formula  space group  functional  computed E_gap (HOMO-LUMO) [eV]
monoclinic Ge4Si  C2/m, monoclinic  GFN1-xTB (tight binding)  0.198